First-principles data

bare TiN(100), surface Ti atom (bonded to 5 N, and to N of the adsorbate; 0.1 Å below the adsorbate-free surface's top heavy atom; one of 2 alike) beside the adsorbed product of the step Zr(NEtMe)4 → Zr(NEtMe)3* + NEtMe*, coverage 0.86 per nm² by RPBE ΔSCF on r2SCAN+rVV10 geometries (remark: its lab check passed, but had no case like this; its calibration, in a metal, may not carry over; the product may have lower forms) => core-level Ti 2p3/2 binding energy (from the Fermi level, calibrated to one measured line) 454.69 eV
CuI (110) surface, top Cu atom (originally bonded to 3 I) carrying 2 py (py = pyridine), 1.52 nm² surface cell by r2SCAN+rVV10 (remark: a state may be metastable; crowded by its periodic images; includes a rearrangement of the surface) => Bader charge of the Cu atom 0.57 e, total Bader charge of the ligands 0.07 e, outward displacement of the Cu atom 2.23 Å, length of the Cu atom's shortest bond to the surface 2.65 Å, number of the Cu atom's remaining bonds to the surface 2
HfF₄ (100) surface, ligand transfer F* + AlCl(CH3)2 → CH3* + AlFCl(CH3), which hands CH3 to a top Hf atom (originally bonded to 6 F; already with 2 CH3 in place of as many F), 1.52 nm² surface cell by transition-state theory on RPBE//r2SCAN+rVV10 (remark: r2SCAN+rVV10 missed its lab check on barriers; a lower path may exist; the barrier may be largely the molecule's release from another site) => log10 of the rate of crossing the barrier in s⁻¹ (from the gas at 1 Torr, per free site, 250 °C) -24.1, log10 of the rate of crossing the barrier in s⁻¹ (from the gas at 1 Torr, per free site, 350 °C) -20.5
amorphous In-Ga-Zn oxide (In:Ga:Zn = 1:3:2), Zn atom (bonded to 4 O; 3.67 Å from the defect) at an O vacancy (charge +2; the missing O was bonded to 2 Ga and 1 Zn; nearest metals Ga at 1.9 Å, Zn at 2.6 Å, Ga at 2.6 Å, Ga at 3.3 Å and Zn at 3.4 Å) by r2SCAN (remark: such values missed their lab check; a learned potential made the glass) => quadrupole coupling C_Q of ⁶⁷Zn -17.8 MHz, field-gradient asymmetry η 0.88
amorphous indium gallium zinc oxide with an atomic ratio of In:Ga:Zn = 1:4:1, In atom (bonded to 5 O and 1 H; to 6 O without the defect; 2.15 Å from the defect) at an O vacancy holding two H (charge 0; as two H on metals; the missing O was bonded to 3 Ga; nearest metals Ga at 2.1 Å, Ga at 2.3 Å, Ga at 2.9 Å, Zn at 3.0 Å and Ga at 3.2 Å) by LAK on r2SCAN geometries (remark: such values missed their lab check, which had only other elements; a learned potential made the glass; includes a lasting rearrangement of the glass) => quadrupole coupling C_Q of ¹¹⁵In -180 MHz
β-gallium(III) oxide, nearest-neighbor V(Ga)–S(O) pair, charge 0, spin 1/2, on the Ga site with 4 O at a mean 1.84 Å and the O site with 3 Ga at a mean 1.87 Å, about C1 symmetry, nucleus: Ga with 3 O at 1.83 to 1.87 Å and 1 S at 2.30 Å, 2.3 Å from the atom with the most spin by r2SCAN on HSE06 geometries (remark: a lower, rearranged state exists) => quadrupole coupling eQVzz/h of ⁶⁹Ga 37.4 MHz, net spin on the atom (in its Voronoi cell) 0.008 electrons
gaseous GeOF, name: fluorooxogermanium by ωB97M-V//ωB97X-D3(BJ) (remark: spin-contaminated) => Ge 4s share of the orbital emptied by vertical ionization 43 %, Ge 4p share of the orbital emptied by vertical ionization 20 %, O 2p share of the orbital emptied by vertical ionization 17 %, F 2p share of the orbital emptied by vertical ionization 16 %, share of the orbital emptied by vertical ionization that lies outside the free atoms' occupied shells 4 %, root-mean-square radius of the orbital emptied by vertical ionization 1.6 Å
the reaction SiH3N(CH3)2* → SiH2N(CH3)2* + H* on Si-terminated tetragonal WSi2(112) precovered with 12.9 O per nm², 1.24 nm² cell by harmonic transition-state theory on RPBE//rev-vdW-DF2 (remark: the surface itself rearranges; may include a further rebuilding of the surface; may be too fast, as any rise to the separated fragments isn't counted) => log10 of the forward rate constant in s⁻¹ (200 °C) -1.9, log10 of the forward rate constant in s⁻¹ (300 °C) 0.6, log10 of the forward rate constant in s⁻¹ (400 °C) 2.4
bare Ag(111), ordered monolayer of the phosphonic acid C7H9O3P (R-PO(OH)2 → RPO3H* + ½ H2, R = benzyl) by rev-vdW-DF2 (remark: this kind of calculation missed its lab check) => packing density with the lowest energy per molecule (out of 3.47, 3.97 and 4.63) 4.63 molecules/nm²
bilayer of GaSe-type GaInSe2 (Se-Ga-In-Se from the bottom) on ZrSe2 sliding from AbC AbbA to AbC BccB stacking, bottom-up stacking notation, uppercase anions, strained into a commensurate 1×1 cell by LDA (remark: not checked against measurements) => peak interlayer shear stress (out of AbC AbbA stacking) 575 MPa
copper(I) oxide (Pn3̄m, no. 224), Cl(O) defect, μ_tot(q = 0) = 1 μB, μ_tot(q = -1) = 0 μB, q = -1 in a metastable atomic configuration by DD-r2SCAN (remark: it has rearranged away from the named sites; one charge is never the lowest (negative U); such values missed their lab check) => emission width at 0 K (electron capture at charge 0) 0.15 eV, emission width at 0 K (hole capture at charge -1) 0.15 eV
α-cristobalite SiO₂(101) surface with 4.9 single silanol groups per nm², Sb atom (in I2Sb; bonded to 2 I, and to O of the surface) of the adsorbed product of the step O-H* + SbI3 → O-SbI2* + HI, at a coverage of 0.61/nm² by PBEsol ΔSCF on r2SCAN+rVV10 geometries (remark: not checked against measurements; the product may have lower forms; less sure, as electrons probably drifted into a level that the hole pulls down) => core-level Sb 3d5/2 binding-energy shift (relative to Sb bonded to 3 I in gaseous SbI3) -0.40 eV
InSb (F-43m) with C on 6.25% of the Sb sites (9.0×10²⁰ cm⁻³), periodic array of neutral dopants, at the undoped r2SCAN+rVV10 lattice, no spin-orbit coupling by TASK on r2SCAN geometries (remark: the same calculation in HSE06 missed its lab check) => calculated change in the band gap (undoped host with as many holes in jellium) 0.007 eV, rise of the absorption edge (undoped host with as many holes in jellium) 0.629 eV, optical effective mass (undoped host with as many holes in jellium) 0.390 m_e, unscreened plasma energy (undoped host with as many holes in jellium) 1.79 eV
beryllium telluride (F4̄3m, no. 216), under uniaxial tension along [100], all other stress components relaxed by r2SCAN (remark: on a k-mesh that may miss the band edges) => calculated band gap (at 12.5% tensile strain) 1.95 eV, calculated band gap (at 15% tensile strain) 1.89 eV, calculated band gap (at 17.5% tensile strain) 1.82 eV, calculated band gap (at 20% tensile strain) 1.76 eV, calculated band gap (at 22.5% tensile strain) 1.57 eV, calculated band gap (at 25% tensile strain) 1.36 eV
homogeneous gas-phase protolytic reaction between Ta(CH₃O)₄(OH) and H₂O producing Ta(CH₃O)₃(OH)₂ and CH₃OH by transition-state theory with Eckart tunneling on ωB97M-V//ωB97X-D3(BJ) (remark: this method missed its lab check on rates; overstated, as the saddle lies below the reactants) => log10 of the rate constant in cm³ molecule⁻¹ s⁻¹ (100 °C, high-pressure limit) -12.3, log10 of the rate constant in cm³ molecule⁻¹ s⁻¹ (200 °C, high-pressure limit) -12.6, log10 of the rate constant in cm³ molecule⁻¹ s⁻¹ (300 °C, high-pressure limit) -12.8, log10 of the rate constant in cm³ molecule⁻¹ s⁻¹ (400 °C, high-pressure limit) -12.8
gas-phase reaction Hf(CH3O)3Cp + SiH(OSiH3)3 → Hf(Si(OSiH3)3)(CH3O)3 + CpH, second reactant: a molecular model of a hydride; surface modeled: silica by transition-state theory with Eckart tunneling on PW6B95-D3(BJ)//ωB97X-D3(BJ) (remark: not checked against measurements; another of the model's groups binds in the highest saddle, which may lie too low) => log10 of the rate constant in cm³ molecule⁻¹ s⁻¹ (100 °C, high-pressure limit) -49.2, log10 of the rate constant in cm³ molecule⁻¹ s⁻¹ (200 °C, high-pressure limit) -42.4, log10 of the rate constant in cm³ molecule⁻¹ s⁻¹ (300 °C, high-pressure limit) -37.8, log10 of the rate constant in cm³ molecule⁻¹ s⁻¹ (400 °C, high-pressure limit) -34.6
P42/nmc Hf₀.₅Zr₀.₅O₂ with S replacing 6.25% of the anions, fully relaxed Hf₁₆Zr₁₆O₆₀S₄ supercell, one special quasi-random structure by HSE06 on r2SCAN+rVV10 geometries (remark: the same calculation in r2SCAN+rVV10 missed its lab check; the tetragonal cell is distorted, and is tetragonal only on average) => energy relative to the polar Pca21 phase 40.2 meV per formula unit
amorphous SiO2 on amorphous InGaZnO4 (model 2), O atom (bonded to 1 Ga at 1.97 Å, 2 Zn at 1.99 to 2.04 Å and 1 In at 2.36 Å; 2.9 Å from the defect's centre; 3.3 Å into the amorphous InGaZnO4 from the interface) at Cu on Ga's site with added H (charge -1; 3.7 Å into the amorphous InGaZnO4 from the interface) in a stack by HSE06 ΔSCF (remark: atoms' shifts narrowly missed their lab check; one small model of the interface; includes a wider rearrangement of the stack; a lower structure may be missing) => core-level O 1s binding-energy shift (relative to the mean line inside the amorphous InGaZnO4 without the defect) -0.13 eV
amorphous indium gallium zinc oxide with an atomic ratio of In:Ga:Zn = 2:1:1, mean spectrum of 64 random O atoms, undefected, smeared by 1 eV, with the energy correction that puts the ZnO peak at its measured position by r2SCAN with a full core hole (remark: such values missed their lab check; a learned potential made the glass) => onset of the O K-edge absorption (where the cross-section reaches 0.25 Mb) 531.80 eV, centroid of the O K-edge absorption (over 528 to 548 eV) 538.43 eV, peak energy of the O K-edge absorption (1st of 2 peaks) 533.8 eV, peak energy of the O K-edge absorption (2nd of 2 peaks) 537.7 eV
bixbyite-phase In₂O₃(111) after hydroxylation, with 3.4 OH/nm² in bridging positions, O atom (in CH4InO; bonded to H and In; accepting an H bond from O) of the adsorbed product of the step O-InMe2* + H2O → O-InMe(OH)* + CH4 (earlier: InMe3 binds at O-H and loses Me as CH4), at a coverage of 0.56/nm² by PBEsol ΔSCF on r2SCAN+rVV10 geometries (remark: not checked against measurements; the product may have lower forms) => core-level O 1s binding-energy shift (relative to O bonded to 2 H in gaseous H2O) -4.01 eV
Ir(111) with one fcc-bound O atom per four top-layer Ir atoms (2×2 periodicity), surface Ir atom (bonded to 9 Ir, and to Cl and Nb of the adsorbate; 1.2 Å below the adsorbate-free surface's top heavy atom) beside reacted NbCl5 (split into Cl4Nb (on Ir and O) and Cl (on Ir)), at a coverage of 0.98/nm² by PBEsol ΔSCF on r2SCAN+rVV10 geometries (remark: its lab check passed, but had no case like this; other products may be lower) => core-level Ir 4f7/2 binding energy (from the Fermi level, calibrated to one measured line) 60.48 eV, core-level Ir 4f7/2 binding-energy shift (relative to the substrate's own line) -0.33 eV
amorphous indium gallium zinc oxide with an atomic ratio of In:Ga:Zn = 2:1:3, O atom (bonded to 2 In and 2 Zn; 2.67 Å from the defect) at an O vacancy holding two H (charge 0; as two H on metals; the missing O was bonded to 4 In; nearest metals In at 2.2 Å, In at 2.3 Å, In at 2.4 Å, In at 2.8 Å and Zn at 3.0 Å) by r2SCAN (remark: such values missed their lab check; a learned potential made the glass) => quadrupole coupling C_Q of ¹⁷O -1.61 MHz, field-gradient asymmetry η 0.73
a-InGaZnO₄ (cooling rate 270 K/ps), O atom (bonded to 3 In; 3.19 Å from the defect) at an O vacancy with one H 4.0 Å away (charge -1; as H on metal; the missing O was bonded to 2 In and 1 Ga; the metals nearest to the vacant site are Zn at 1.7 Å, In at 2.0 Å, In at 2.5 Å, Zn at 3.0 Å and Ga at 3.5 Å) by HSE06 on r2SCAN geometries (remark: such values missed their lab check; a learned potential made the glass; it may ionize in a larger cell; metals trap two of the electrons, and in HSE06 such forms are almost never as stable as charge +1) => quadrupole coupling C_Q of ¹⁷O 4.00 MHz
Na-doped ZnSe (F-43m, 6.9×10²⁰ cm⁻³, 3.12% of Zn sites substituted), periodically repeated neutral dopants, lattice constants fixed at the undoped r2SCAN values, no SOC by LAK on r2SCAN geometries (remark: not checked against measurements) => Fermi level below the valence band edge (undoped host with as many holes in jellium) 0.140 eV
polar Pca2₁ ZrO₂ containing In on 6.25% of cation sites together with compensating O-site vacancies on 1.56% of O sites, (111) film with ε_xx = ε_yy = 0% in the film plane, one Zr₃₀In₂O₆₃ SQS supercell, homogeneous reversal via space group Pbcm, O atoms traversing the cation planes by r2SCAN+rVV10 => volume per cation site (at the transition state) 33.67 Å³, calculated band gap (at the transition state) 3.79 eV
amorphous indium-gallium oxide (1:1 In:Ga), O atom (bonded to 2 In and 1 Ga; 2.57 Å from the defect) at interstitial H (charge -1; as a hydroxyl; nearest metals Ga at 2.5 Å, In at 2.5 Å, In at 2.7 Å, In at 2.7 Å and In at 2.8 Å) by HSE06 on r2SCAN geometries (remark: such values missed their lab check; a learned potential made the glass; it may ionize in a larger cell; metals trap two of the electrons, and in HSE06 such forms are almost never as stable as charge +1; includes a lasting rearrangement of the glass) => quadrupole coupling C_Q of ¹⁷O 5.28 MHz
amorphous indium gallium zinc oxide with an atomic ratio of In:Ga:Zn = 1:3:6, O atom (bonded to 1 In, 2 Ga and 1 Zn; 3.92 Å from the defect) at an O vacancy holding one H (charge +1; as H on metal; the missing O was bonded to 3 In and 1 Zn; nearest metals In at 2.2 Å, In at 2.5 Å, Zn at 2.5 Å, In at 2.5 Å and In at 3.0 Å) by r2SCAN (remark: such values missed their lab check; a learned potential made the glass) => quadrupole coupling C_Q of ¹⁷O -1.49 MHz, field-gradient asymmetry η 0.74
θ-aluminum oxide, nearest-neighbor V(O)–Si(Al) pair, charge 0, spin 1/2, on the Al site with 4 O at a mean 1.77 Å and the O site with 3 Al at a mean 1.79 Å, about C1 symmetry, nucleus: Al with 5 O at 1.87 to 2.04 Å, with the most spin by DD-PBE0 on HSE06 geometries (remark: the isotropic part lacks core polarization) => isotropic ²⁷Al hyperfine coupling a 540 MHz, axial ²⁷Al hyperfine coupling b (A∥ = a + 2b) 23.4 MHz
tantalum metal (Im3̄m, no. 229), hafnium replacing tantalum at the pure screw (1/2)⟨111⟩ dislocation, 1/2⟨111⟩ dislocation, line along ⟨111⟩, one defect every 8.5 Å along the dislocation by r2SCAN on PBEsol geometries (remark: this method missed its lab check) => binding energy to the dislocation (positive if they attract) 0.17 eV
gas-phase dissociation HfCl3(OEt) → HfCl2(OEt) + Cl by CCSD(T)//ωB97X-D3(BJ) (remark: not checked against measurements) => bond dissociation energy at 0 K 5.28 eV
fluorinated monoclinic HfO2(-111), with 18.3 F per nm², etch step HBr(g) → Br (on 1 Hf) + H (on 1 O), with the surface's Hf-F and Hf-F formed, and O-Hf and Hf-F parted (HBr splitting its H-Br bond, starting over Hf and O), 1.31 nm² cell by r2SCAN+rVV10 (remark: not checked against measurements; the surface is metastable, as it has a lower form) => adsorption energy before reaction (negative if bound) -0.35 eV, reaction energy (from the separated reactants to the product) 0.58 eV
the gas-phase ligand exchange WH3Cl2 + AlH3 → WH4Cl + AlH2Cl by r2SCAN-D4//ωB97X-D3(BJ) (remark: not checked against measurements; one step's saddle wasn't found in DFT; part of the path wasn't followed, so the barrier may be higher; strong spin-orbit coupling is left out) => transition-state enthalpy at 298 K (relative to the separated reactants, doublet path, step 1 of 2) -144.8 kJ/mol